Computed values

formula & system & functional & remark & result \\
\hline
amorphous Si₄₄O₆₆ cell representing SiOₓ at x = 1.5 & reaction Si-O + NH3 → Si-NH2 + H-O of one molecule with one Si-O bond, average of 3 typical bonds & PBE0-D3(BJ) on r²SCAN+rVV10 geometries & barely checked against measurements; the glass is a bond-switching model; probably about 0.2 eV too low, to judge by coupled cluster on molecules & transition-state energy (relative to the free gas and the empty glass) 1.88 eV \\
amorphous SiO2 with 4.1 OH per nm² & etch step (*O)SiF3 + FNO(g) → *ONO + SiF4(g) (FNO breaking the last Si-O back bond; once the site has reacted with 2 HF), at the Si that starts bonded to F at 1.56, F at 1.57, F at 1.57 and O at 1.60 Å, whose 1.60 Å bond breaks, 1.45 nm² cell & HSE06-D3(BJ)//r²SCAN+rVV10 with a ωB97M-V cluster correction & r2SCAN+rVV10 missed its lab check on barriers; a lower path may exist; one patch of a glass that a learned potential made; one site of one small amorphous model; the surface is metastable, as it has a lower form & transition-state energy (relative to the separated reactants) 0.03 eV \\
β-Si3N4(0001) with 6.0 NH2 and 6.0 NH per nm² & etch step (*N)TiF3 + HCl(g) → *NH + TiClF3(g) (HCl breaking the last Ti-N back bond; once the site has reacted with 2 HF; Ti in place of the reacting Si atom; the site also has a dative bond to *NH; the site also has a dative bond to *NH2), 1.50 nm² cell & rev-vdW-DF2//r²SCAN+rVV10 & r2SCAN+rVV10 missed its lab check on barriers; a higher saddle may lie on the way; a lower path may exist; the reference surface relaxed to a lower form & transition-state energy (relative to the separated reactants) 2.88 eV; reverse barrier (from the adsorbed products) 3.06 eV \\
hydroxylated m-HfO₂(1̄11) surface with 2.3 nm⁻² terminal and 2.3 nm⁻² bridging OH & reaction O-H* + BCl3 → O-BCl2* + HCl (first ligand exchange), in-plane supercell area of 1.31 nm² & r²SCAN+rVV10 & this method missed its lab check on barriers; a higher saddle may lie on the way; the saddle may be that of another motion & transition-state energy (relative to the separated reactants) -1.53 eV; reverse barrier (from an intermediate) 0.39 eV \\